Simulation summary

At the SevenNet-l3i5 (machine-learned potential) level, CdMg2SeTe2 in C222 (on the lattice of CdMg2STe2) shows a wavenumber of the lowest-lying optical phonon at the Brillouin zone centre (negative if imaginary) of 18.49 cm^-1.
According to PET-OMat-S (machine-learned potential), VW2TiSi8 in P4/mmm has a wavenumber of the lowest-lying optical phonon at the Brillouin zone centre (negative if imaginary) of 81.84 cm^-1.
According to PBEsol, rhombohedral Al4C3 (+1.12% shear strain between [1-100] and [0001]) has a wavenumber of the lowest-lying optical phonon at the Brillouin zone centre (negative if imaginary) of 166.6 cm^-1, an orientationally averaged electronic relative permittivity εr,∞ of 8.098 and a polarization-averaged long-wavelength refractive index of 2.846. In the lab, unstrained Al4C3 (hexagonal, R-3m) shows a refractive index of 2.7 (at 589 nm).
According to PBEsol, Zr6RhNi in Pm-3 has a wavenumber of the lowest-lying optical phonon at the Brillouin zone centre (negative if imaginary) of 94.17 cm^-1.
According to HSE06, Ti2Ni2GeSi in R3m (on the lattice of Ti2Pt2GeSi) has a wavenumber of the lowest-lying optical phonon at the Brillouin zone centre (negative if imaginary) of 78.34 cm^-1.
At the PET-MAD-S 1.6 (machine-learned potential) level, Na2Li2CaP2 in R-3m shows a wavenumber of the lowest-lying optical phonon at the Brillouin zone centre (negative if imaginary) of 136.5 cm^-1.
According to vdW-DF3-opt1, TaTe4 in P4/mcc (+1.6% uniaxial strain along [001]) has a wavenumber of the lowest-lying optical phonon at the Brillouin zone centre (negative if imaginary) of 32.21 cm^-1.
At the HSE06 level, L12 TiIr3 (-2% biaxial strain in the (111) plane) shows a wavenumber of the lowest-lying optical phonon at the Brillouin zone centre (negative if imaginary) of 136.2 cm^-1.
At the r2SCAN level, CuPtF6 in R-3 (-2% uniaxial strain along [0001]) shows a wavenumber of the lowest-lying optical phonon at the Brillouin zone centre (negative if imaginary) of -1120 cm^-1.
According to r2SCAN, L12 FePd3 in Pm-3m has a wavenumber of the lowest-lying optical phonon at the Brillouin zone centre (negative if imaginary) of 130.8 cm^-1.
According to r2SCAN, FeB-type HfSi in Pnma (at 5 GPa) has a wavenumber of the lowest-lying optical phonon at the Brillouin zone centre (negative if imaginary) of 117.6 cm^-1.
According to PBEsol, Mg3Mn3Se4Te2 in P3m1 (+1% biaxial strain in the (0001) plane) (remark: not the ground state) has a wavenumber of the lowest-lying optical phonon at the Brillouin zone centre (negative if imaginary) of 21.66 cm^-1.
At the r2SCAN level, NaLa2TaO6 in P21/c (-0.8% biaxial strain in the (010) plane) shows a wavenumber of the lowest-lying optical phonon at the Brillouin zone centre (negative if imaginary) of 63.98 cm^-1, an orientationally averaged electronic relative permittivity εr,∞ of 4.208 and a polarization-averaged long-wavelength refractive index of 2.051.
According to HSE06, TaCo2Al in Fm-3m (-2.25% biaxial strain in the (001) plane, other dimensions held) has a wavenumber of the lowest-lying optical phonon at the Brillouin zone centre (negative if imaginary) of 213.0 cm^-1.
At the LDA level, BeCu2I4 in I-42m shows a wavenumber of the lowest-lying optical phonon at the Brillouin zone centre (negative if imaginary) of 55.22 cm^-1.
At the HSE06 level, RhCo7 in Fm-3m (remark: doubtful: the run may have ended in a false, metastable or unconverged electronic or spin state) shows a wavenumber of the lowest-lying optical phonon at the Brillouin zone centre (negative if imaginary) of 123.7 cm^-1.